DFT results

Calculations on a neutral niobium vacancy defect (v_Nb) (site 6 of 6) in Nb14RuPt [Cmmm, No. 65] (32-atom host supercell) with DFT (r2SCAN) yield an average outward displacement of the defect's nearest neighbors of -0.031 Å and a largest host-atom relaxation distance of 0.144 Å. With DFT (r2SCAN), we obtain for a neutral In vacancy (11-fold site) in CuIn2 [I41/acd] (24-atom cell) an average outward displacement of the defect's nearest neighbors of -0.023 Å and a largest host-atom relaxation distance of 0.230 Å. With DFT (r2SCAN), we obtain for neutral antisite gallium on the lanthanum sublattice (Ga_La) (8-fold site) in La3YGa4 [P4/mmm, No. 123] (32-atom host supercell) an average outward displacement of the defect's nearest neighbors of -0.332 Å and a largest host-atom relaxation distance of 0.332 Å. With DFT (r2SCAN), we obtain for neutral antisite tungsten on the niobium sublattice (W_Nb) (site 3 of 3) in TaNb3W2C3 [P3m1, No. 156] (36-atom host supercell) an average outward displacement of the defect's nearest neighbors of -0.021 Å and a largest host-atom relaxation distance of 0.027 Å. Calculations on a neutral aluminum vacancy defect (v_Al) (site 2 of 3) in In4GaAl3N8 [Cm, No. 8] (32-atom host supercell) with DFT (r2SCAN) (remark: doubtful: the cell, or its vacuum, may be too small for this result) yield an average outward displacement of the defect's nearest neighbors of 0.467 Å and a largest host-atom relaxation distance of 0.881 Å. With DFT (r2SCAN), we obtain for a neutral cobalt vacancy defect (v_Co) in CoPtNi2 [I-4m2, No. 119] (32-atom host supercell) an average outward displacement of the defect's nearest neighbors of -0.015 Å and a largest host-atom relaxation distance of 0.036 Å. With DFT (r2SCAN), we obtain for a neutral indium vacancy defect (v_In) (site 1 of 4) in In2GaP2As [Cm, No. 8] (36-atom host supercell) an average outward displacement of the defect's nearest neighbors of -0.072 Å and a largest host-atom relaxation distance of 0.296 Å. Calculations on a neutral cesium vacancy defect (v_Cs) in Cs2Te3 [Immm, No. 71] (35-atom host supercell) with DFT (r2SCAN) yield an average outward displacement of the defect's nearest neighbors of 0.052 Å and a largest host-atom relaxation distance of 0.246 Å. With DFT (r2SCAN), we obtain for a neutral Sb vacancy in BaCaSb [P4/nmm] (24-atom cell) an average outward displacement of the defect's nearest neighbors of 0.018 Å and a largest host-atom relaxation distance of 0.069 Å. Calculations on neutral antisite cadmium on the tellurium sublattice (Cd_Te) (site 1 of 2) in Cd5S3Te2 [Cm, No. 8] (30-atom host supercell) with hybrid DFT (HSE06) yield an average outward displacement of the defect's nearest neighbors of -0.067 Å and a largest host-atom relaxation distance of 0.740 Å. With DFT (r2SCAN), we obtain for neutral antisite scandium on the gallium sublattice (Sc_Ga) (site 1 of 3) in Sc4Ga3Ge [Pmm2, No. 25] (32-atom host supercell) an average outward displacement of the defect's nearest neighbors of 0.135 Å and a largest host-atom relaxation distance of 0.189 Å. With DFT (r2SCAN), we obtain for a neutral platinum vacancy defect (v_Pt) in Pt4Pd5Ge4 [P-1, No. 2] (26-atom host supercell) an average outward displacement of the defect's nearest neighbors of -0.088 Å and a largest host-atom relaxation distance of 0.160 Å. With r2SCAN+D3(BJ), we obtain for a neutral sulfur vacancy defect (v_S) (site 2 of 4) in Hf3NbS8 [P-3m1, No. 164] (36-atom host supercell) an average outward displacement of the defect's nearest neighbors of 0.400 Å and a largest host-atom relaxation distance of 0.432 Å. Calculations on a neutral sulfur vacancy defect (v_S) in WSSe [Pnma, No. 62] (24-atom host supercell) with r2SCAN+D3(BJ) yield an average outward displacement of the defect's nearest neighbors of -0.050 Å and a largest host-atom relaxation distance of 0.079 Å. Calculations on a neutral carbon vacancy defect (v_C) (site 2 of 5) in TaMo2Si2C5 [P3m1, No. 156] (40-atom host supercell) with DFT (r2SCAN) yield an average outward displacement of the defect's nearest neighbors of -0.023 Å and a largest host-atom relaxation distance of 0.427 Å. With DFT (r2SCAN), we obtain for a neutral Rh vacancy in Li2RhGa [F-43m] (32-atom cell) an average outward displacement of the defect's nearest neighbors of -0.032 Å and a largest host-atom relaxation distance of 0.216 Å. With DFT (r2SCAN), we obtain for a neutral oxygen vacancy defect (v_O) (site 2 of 3) in KNaGeO3 [Pna2_1, No. 33] (48-atom host supercell) an average outward displacement of the defect's nearest neighbors of -0.200 Å and a largest host-atom relaxation distance of 0.206 Å. Calculations on a neutral palladium vacancy defect (v_Pd) in PdAu2In [P4/mmm, No. 123] (32-atom host supercell) with DFT (r2SCAN) yield an average outward displacement of the defect's nearest neighbors of -0.025 Å and a largest host-atom relaxation distance of 0.083 Å. Calculations on neutral antisite scandium on the copper sublattice (Sc_Cu) in Sc2PdCu [P4/mmm, No. 123] (32-atom host supercell) with DFT (r2SCAN) yield an average outward displacement of the defect's nearest neighbors of 0.129 Å and a largest host-atom relaxation distance of 0.151 Å. Calculations on neutral antisite indium on the aluminum sublattice (In_Al) (site 1 of 3) in InAl3N4 [P2_1, No. 4] (32-atom host supercell) with hybrid DFT (HSE06) yield an average outward displacement of the defect's nearest neighbors of 0.196 Å and a largest host-atom relaxation distance of 0.217 Å. With DFT (r2SCAN), we obtain for a neutral rhodium vacancy defect (v_Rh) (next to 7 Ga, 6 Rh and 1 Sc) in ScRh6Ga5 [C2/m, No. 12] (36-atom host supercell) an average outward displacement of the defect's nearest neighbors of -0.041 Å and a largest host-atom relaxation distance of 0.140 Å. With DFT (r2SCAN), we obtain for a neutral nickel vacancy defect (Va_Ni) (site 5 of 5) in VNi14Ga [P4/mmm, No. 123] (32-atom host supercell) (remark: doubtful) an average outward displacement of the defect's nearest neighbors of -0.028 Å and a largest host-atom relaxation distance of 0.102 Å. Calculations on a neutral manganese vacancy defect (v_Mn) in Ta2Mn [I4/mmm, No. 139] (27-atom host supercell) with DFT (r2SCAN) yield an average outward displacement of the defect's nearest neighbors of -0.045 Å and a largest host-atom relaxation distance of 0.045 Å. With r2SCAN+D3(BJ), we obtain for a neutral platinum vacancy defect (v_Pt) (next to 5 Se and 1 Te) in Pt3SSe3Te2 [Cm, No. 8] (27-atom host supercell) (remark: doubtful: the cell, or its vacuum, may be too small for this result) an average outward displacement of the defect's nearest neighbors of 0.126 Å and a largest host-atom relaxation distance of 0.482 Å. Calculations on a neutral arsenic vacancy defect (v_As) (9-fold site) in HfZrGe2As2 [P4mm, No. 99] (24-atom host supercell) with DFT (r2SCAN) yield an average outward displacement of the defect's nearest neighbors of 0.020 Å and a largest host-atom relaxation distance of 0.104 Å. With DFT (r2SCAN), we obtain for a neutral gold vacancy defect (v_Au) in RbKAuSb [Ama2, No. 40] (32-atom host supercell) an average outward displacement of the defect's nearest neighbors of -0.007 Å and a largest host-atom relaxation distance of 0.056 Å. Calculations on a neutral silicon vacancy defect (v_Si) in Ti5GaSi2 [I4/mcm, No. 140] (32-atom host supercell) with DFT (r2SCAN) yield an average outward displacement of the defect's nearest neighbors of 0.012 Å and a largest host-atom relaxation distance of 0.196 Å. With DFT (r2SCAN), we obtain for a neutral nickel vacancy defect (v_Ni) (next to 12 Ni) in PdNi7 [Fm-3m, No. 225] (32-atom host supercell) an average outward displacement of the defect's nearest neighbors of -0.013 Å and a largest host-atom relaxation distance of 0.013 Å. Calculations on neutral antisite selenium on the sulfur sublattice (Se_S) (site 2 of 4) in HgZn3S2Se2 [P3m1, No. 156] (48-atom host supercell) with DFT (r2SCAN) yield an average outward displacement of the defect's nearest neighbors of 0.089 Å and a largest host-atom relaxation distance of 0.095 Å. Calculations on a neutral rhodium vacancy defect (v_Rh) (next to 6 Ga and 3 Mg) in MgRhGa [P31m, No. 157] (27-atom host supercell) with DFT (r2SCAN) yield an average outward displacement of the defect's nearest neighbors of -0.001 Å and a largest host-atom relaxation distance of 0.087 Å. Calculations on a neutral Co vacancy in Fe2CoGe [P4/mmm] (32-atom cell) with DFT (PBEsol) yield an average outward displacement of the defect's nearest neighbors of -0.020 Å and a largest host-atom relaxation distance of 0.042 Å. Calculations on a neutral oxygen vacancy defect (v_O) in Ba7Bi3O2 [I4/mmm, No. 139] (24-atom host supercell) with DFT (r2SCAN) yield an average outward displacement of the defect's nearest neighbors of 0.095 Å and a largest host-atom relaxation distance of 0.194 Å.